Computed values

- clean Ru(0001), C atom (in C5H7O2; bonded to O and 2 C, and to Ru of the surface) of the adsorbed product of the step Cu(acac)2 → Cu(acac)* + acac*, coverage 0.99 per nm²: r²SCAN on r²SCAN+rVV10 geometries (remark: the product may have lower forms) ground-state Bader charge of C 0.67 e, QTAIM charge of C in the presence of the core hole, including the hole's charge -0.47 e, adsorbate Bader electron gain in the core-hole state (overstates charge transfer) 0.95
- α-cristobalite SiO2(101) with 4.9 NH2 per nm², C atom (in C9H24HfN3; bonded to 3 H and C; one of 3 alike) of the adsorbed product of the step N-H* + Hf(NEtMe)4 → N-Hf(NEtMe)3* + HNEtMe, coverage 0.61 per nm²: r²SCAN on r²SCAN+rVV10 geometries (remark: one of several forms of this termination; the surface is metastable, as it has a lower form; the product may have lower forms) ground-state Bader charge of C -0.01 e, QTAIM charge of C in the presence of the core hole, including the hole's charge -1.14 e, adsorbate Bader electron gain in the core-hole state (overstates charge transfer) 0.06, difference between the highest and lowest initial-state C 1s shifts of like atoms 0.14 eV